Computed values

crystal, symmetry, case, method, remark, top zone-centre optical mode [1/cm]
Hf-Cr-Mn compound Hf2CrMn3, R-3m, uniaxial strain ε = -1.5% along [1-100], DFT-PBEsol, without LO-TO splitting, 354
ordered Na0.5Li0.5SnI3, R3, -, DFT (r2SCAN), without LO-TO splitting, 177
Ta-V-Ga compound TaVGa, Imma, +1% equibiaxial strain in (100), DFT (r2SCAN), without LO-TO splitting, 394
KBiSSe, R3m, -, DFT-PBEsol, without LO-TO splitting, 224
CaRhSiN, P4/nmm, -, hybrid DFT (HSE06), without LO-TO splitting, 1007
AlScCu2S3Se, P1, -, DFT (r2SCAN), without LO-TO splitting, 432
Ga4As3Bi, Amm2, -, DFT-PBEsol, without LO-TO splitting, 253
ordered W0.5Mo0.5SSe, P-6m2, -, BEEF-vdW, without LO-TO splitting, 413
titanium nitride Ti3N4, R-3m, -, DFT (r2SCAN), without LO-TO splitting, 715
SnGeSb2Te5, R3m, -, rVV10, without LO-TO splitting, 163
ordered CuIn0.5Al0.5Se0.5S1.5, P1, -, GAM, without LO-TO splitting, 387
yttrium gold germanide YAu2Ge2, I4/mmm, -, DFT-PBEsol, without LO-TO splitting, 288
calcite-type GaBO3, -, uniaxial strain ε = -0.8% along [0001], DFT-PBEsol, without LO-TO splitting, 1232
tantalum molybdenum oxide Ta2MoO8, Cmm2, with the lattice vectors of V2MoO8, DFT-PBEsol, doubtful: two programs disagree under PBEsol; without LO-TO splitting, 1083
Ca2IrRhN2, Pmmm, -, DFT-PBEsol, without LO-TO splitting, 899
strontium magnesium cadmium nitride SrMgCdN2, I4mm, with the lattice vectors of SrMgZnN2, DFT-PBEsol, without LO-TO splitting, 780